DFT results

Q: What does r2SCAN meta-GGA give for Pt3NiCu4 in Amm2?
A: The density of states within about 0.4 eV of the Fermi energy is 0.769 states/eV per atom, the spin polarisation near the Fermi level is -30.64 % and the largest atomic spin magnetic moment is 0.686 μB.

Q: What does optPBE-vdW give for neutral xenon at an interstitial site in Cu2InAlSSe3 in P1 (40-atom supercell, elemental reference states) (remark: doubtful: it includes the strain energy of another functional's geometry)?
A: The defect formation energy is 4.84 eV.

Q: What does HLE16 give for CuNb2O6 in P-1 (remark: not the ground state)?
A: The largest atomic spin magnetic moment is 0.499 μB.

Task: estimate the r2SCAN meta-GGA result for Y13PbAs7Sb7 in R3.
Answer: density of states within about 0.4 eV of the Fermi energy 0.204 states/eV per atom

Q: What does TASK give for In3Ga4P4As3 in R3m?
A: The calculated max. energy gap near EF is 1.084 eV and the calculated occupied-unoccupied gap is 1.084 eV.

Q: What does DFT (PBEsol) give for BaAgCuSb2 in P4/nmm?
A: The lowest zone-center optical phonon frequency (negative if imaginary) is 33.04 cm-1.

In experiments on In2O3 (Ia-3), the ionisation energy is 8.15 eV.
Task: estimate the r2SCAN meta-GGA result for the (0001) facet of corundum-type In2O3 in R-3c (7.3 Å slab).
Answer: E_vac − E_VBM 6.73 eV

Q: What does HSEsol give for LaCuCoP2 in I-4m2?
A: The density of states within about 0.2 eV of the Fermi energy is 0.336 states/eV per atom.

Task: estimate the r2SCAN meta-GGA result for BeAg2GeS4 in I-4.
Answer: a 5.669 Å and c-axis lattice parameter 9.837 Å

Q: What does HSE06 hybrid DFT give for substitutional tantalum on the tungsten site in WAl5 in P6322 (1 in every 6 substituted)?
A: The density of states within about 0.4 eV of the Fermi energy is 0.137 states/eV per atom.

Task: estimate the HSE12s result for the (1 1 0) facet of Ti2Cr2C3 in C2/m (11.3 Å slab).
Answer: density of states within about 0.2 eV of the Fermi energy 0.385 states/eV per atom

Measurements on undoped Zn2SiO4 (willemite, R-3) find a band gap of 5.4 eV.
Q: What does DD-r2SCANH give for B substituting for Si in Zn2SiO4-V in Imma (1 in 4)?
A: The calculated max. energy gap near EF is 4.101 eV, the calculated occupied-unoccupied gap is 1.026 eV and the largest atomic spin magnetic moment is 0.424 μB.